Simulation summary

r²SCAN run on Cu2CdSiTe2S2 (C2) (remark: signs depend on the cell's orientation) finished: piezoelectric matrix element d14 (strain-charge form) = 1.0 pC/N, piezoelectric matrix element d16 (strain-charge form) = 3.2 pC/N, piezoelectric matrix element d21 (strain-charge form) = 2.1 pC/N, piezoelectric matrix element d22 (strain-charge form) = 1.4 pC/N, piezoelectric matrix element d23 (strain-charge form) = -2.3 pC/N, piezoelectric matrix element d25 (strain-charge form) = 0.1 pC/N
r²SCAN run on ZnGaAlO4 (Imma), at 300 K finished: a-axis lattice thermal conductivity of a single 100 nm grain = 12 W/(m·K), b-axis κph within one 100 nm crystallite = 11 W/(m·K), κL along c in a single 100 nm grain = 9.5 W/(m·K)